First-principles data

Q: What does rVV10 give for Sn6SSeTe4 (P3m1) (on the lattice of Ge6SSeTe4) (remark: doubtful)?
A: The D(E) averaged from about 0.4 eV below to about 0.4 eV above E_F is 0.169 states/eV per atom.

Task: estimate the HSE06 hybrid DFT result for YWO4 (Cmmm, #65).
Answer: B_0 199 GPa

Q: What does PET-MAD-S 1.6 (machine-learned potential) give for Ba3Mg2Cu2Bi4 (P-3m1)?
A: The heat of formation is -0.7 eV/atom.

Task: estimate the r2SCAN meta-GGA result for PbCd3TeSSe2 (Cm, #8).
Answer: mean separation ⟨d⟩ between cadmium and its 4 closest neighbors 2.691 Å

Q: What does GGA-PBEsol give for Y2AgF8 (C2/m, #12)?
A: The B_0 is 56 GPa.

Task: estimate the HSE06 hybrid DFT result for Ga2GeSe (I-42d, #122).
Answer: lowest ω_opt(Γ) (< 0 if imaginary) 69.47 cm^-1

Q: What does PET-MAD-S 1.6 (machine-learned potential) give for ordered Mg2Ta0.5Nb0.5N3 (Cm, #8) (remark: doubtful: the cell and its end members may not have kept one structure)?
A: The mixing energy relative to Mg2TaN3 and Mg2NbN3 in the Cmc21 structure is 17.56 meV per atom.

Task: estimate the PET-OMAD-S (machine-learned potential) result for ordered Cs0.5Rb0.5Te0.5Se0.5 (P3m1, #156).
Answer: Hill shear modulus 7.07 GPa, Hill-averaged Young's modulus 18.03 GPa, elastic stiffness c11 26.81 GPa, elastic stiffness c12 13.96 GPa, elastic stiffness c13 5.98 GPa and elastic stiffness c33 19.06 GPa